DFT results

Formula & Symmetry & Case & Functional & Remark & Result \\
\hline
Co2NiSi6 & P-3m1 & substitutional Sb on the Si site (next to 1 Co and 3 Ni), substitution level 1/24 & DFT-PBEsol & - & density of states within about 0.4 eV of the Fermi energy 0.223 states/eV per atom \\
Fe3Sn & Fm-3m & neutral vacant Sn site, supercell of 32 atoms & DFT-PBEsol & - & density of states within about 0.4 eV of the Fermi energy 0.769 states/eV per atom; spin polarization around the Fermi energy -27.45 %; net spin magnetisation per cell 54.4 Bohr magnetons; highest spin moment of any atom 2.637 Bohr magnetons \\
In2PSb & R3m & - & DFT-PBEsol & - & density of states within about 0.4 eV of the Fermi energy 0.070 states/eV per atom \\
Hf2N3Zr2 & R3m & neutral vacant Zr site (site 2 of 2), supercell of 28 atoms & DFT-r2SCAN & - & density of states within about 0.4 eV of the Fermi energy 0.416 states/eV per atom \\
fluorite-type Ga2Pt & - & - & DFT (LDA) & doubtful & density of states within about 0.4 eV of the Fermi energy 0.448 states/eV per atom \\
CoGa5Ti & P4/mmm & substitutional Zr on the Ti site, substitution level 1/4 & DFT-PBE & - & density of states within about 0.4 eV of the Fermi energy 0.429 states/eV per atom \\
AuGaLi2 & F-43m & - & DFT-r2SCAN & - & density of states within about 0.4 eV of the Fermi energy 0.283 states/eV per atom \\
NbWS3Se & P3m1 & neutral W-on-Se antisite, 24-atom cell & DFT-PBE & - & density of states within about 0.4 eV of the Fermi energy 0.462 states/eV per atom \\